Calculated properties

GGA-PBEsol predicts that BaInGaTe4 (P-42m) has a θD from the mean sound velocity of 153.6 K.